* CaAl2Te4 (space group P4/nbm, tetragonal), +1% biaxial strain in the (001) plane, other dimensions held: DFT (r2SCAN) average nearest-neighbor distance 2.748 Å, shortest Al–neighbor distance in the first coordination shell 2.623 Å, distance from aluminum to the furthest atom in its first coordination sphere 2.654 Å
* Sr2HfS4 (space group I4/mmm, tetragonal), on the lattice of Ba2HfS4: hybrid DFT (HSE06) average nearest-neighbor distance 2.660 Å, average of the 9 shortest interatomic distances from the Sr site 3.377 Å
* YO2 (space group C2/m, monoclinic), on the lattice of LuO2: DFT (r2SCAN) average nearest-neighbor distance 1.957 Å, average of the 7 shortest interatomic distances from the Y site 2.278 Å
* K3Sc3Se2STe3 (space group Cm, monoclinic), +1.6% uniaxial strain along [100], other dimensions held: DFT (r2SCAN) average nearest-neighbor distance 2.898 Å, shortest Sc–neighbor distance in the first coordination shell 2.657 Å, distance from scandium to the furthest atom in its first coordination sphere 2.984 Å
* InVO4 (space group P2/c), on the lattice of InTaO4: DFT (r2SCAN) average nearest-neighbor distance 1.856 Å, average of the 6 shortest interatomic distances from the V site 1.946 Å
* TaTiN2 (space group P321), on the lattice of TaMoN2: DFT (r2SCAN) average nearest-neighbor distance 2.059 Å, mean first-shell distance at the Ti site 2.122 Å
* SrCuBiTe3 (space group P21/m, monoclinic), on the lattice of BaCuBiTe3: DFT-PBEsol average nearest-neighbor distance 2.923 Å, average of the 10 shortest interatomic distances from the Sr site 3.511 Å
* TiTa3V2N6 (space group R32), on the lattice of TiTa3Nb2N6: DFT (r2SCAN) average nearest-neighbor distance 2.177 Å, average of the 6 shortest interatomic distances from the V site 2.167 Å
* Ti3C2N (space group I4/mmm, tetragonal), on the lattice of Zr3C2N: DFT (r2SCAN) average nearest-neighbor distance 2.326 Å, average of the 6 shortest interatomic distances from the Ti site 2.336 Å
* BiOF (space group R-3m, rhombohedral), on the lattice of ErOF: DFT-PBEsol average nearest-neighbor distance 2.270 Å, average of the 8 shortest interatomic distances from the Bi site 2.320 Å
* RbClF2 (space group R-3m, rhombohedral), on the lattice of KClF2: DFT (r2SCAN) average nearest-neighbor distance 2.061 Å, average of the 6 shortest interatomic distances from the Rb site 2.679 Å
* Sr4Zr3PbO12 (space group Im-3m, cubic), on the lattice of Ba4Zr3PbO12: DFT (r2SCAN) average nearest-neighbor distance 2.272 Å, average of the 12 shortest interatomic distances from the Sr site 2.986 Å